Calculated properties

DFT-r2SCAN predicts that Pb3Cd2S3Te2 (space group R3m, No. 160) ([1-100] axis strained uniaxially by +1.5%) has a theoretical smallest valence-to-conduction band gap at the same k-point of 1.174 eV.